1. Y₂SiS [No. 141], neutral S vacancy: r2SCAN meta-GGA total magnetic moment change ΔM upon vacancy formation 0.00 μB
2. AgPdO2 [P2/m], neutral O vacancy: r2SCAN meta-GGA total magnetic moment change ΔM upon vacancy formation 0.00 μB
3. Co₂Si(P₂O₇)₂ [No. 15], neutral O vacancy: r²SCAN+U total magnetic moment change ΔM upon vacancy formation 0.00 μB
4. stannite CuZn₂InSe₄, neutral Zn vacancy: r2SCAN meta-GGA total magnetic moment change ΔM upon vacancy formation 0.00 μB
5. LiDyO₂ [No. 62], neutral O vacancy: r2SCAN meta-GGA (remark: 4f moments left out) total magnetic moment change ΔM upon vacancy formation 0.00 μB
6. B2 PdCu [Pm-3m], neutral Pd vacancy: r2SCAN meta-GGA total magnetic moment change ΔM upon vacancy formation 0.00 μB
7. NbB₃ [No. 15], neutral Nb vacancy: r2SCAN meta-GGA total magnetic moment change ΔM upon vacancy formation 0.00 μB
8. Rb₃Y(BO₃)₂ [No. 58], neutral B vacancy: r2SCAN meta-GGA total magnetic moment change ΔM upon vacancy formation 1 μB